We ran PET-MAD-S 1.6 (machine-learned potential) on a neutral Na vacancy in NaAgSe (P4/nmm) (24-atom cell, from the pure elements) and found that its formation energy is 2.43 eV.
When a neutral Al vacancy (next to 1 As and 3 P) in Al5P4As (Cm) (30-atom cell, from the pure elements) is calculated with r2SCAN meta-GGA, the formation energy is 5.22 eV.
When a neutral vacancy on the Pb sublattice in CdPbSSe (R3m) (relative to the pure elements, supercell of 28 atoms) is calculated with rVV10, the formation energy is 2.27 eV.
When a neutral vacancy on the Mo sublattice in MoGeSi (I4mm) (relative to the pure elements, supercell of 27 atoms) is calculated with PET-OMat-S (machine-learned potential), the formation energy is 2.99 eV.